Task: estimate the r2SCAN + spin-orbit coupling result for YSc2N3 [P-3m1].
Answer: spin splitting of the valence band 0.00 meV, spin-splitting parameter α of the valence band 0.00 eV Å, SOC-induced conduction-band spin splitting 0.00 meV and conduction-band spin-splitting coefficient α 0.00 eV Å

Task: estimate the r2SCAN result for Ti2Mn3Al [No. 123].
Answer: magnetic moment per atom 0.0 μB per atom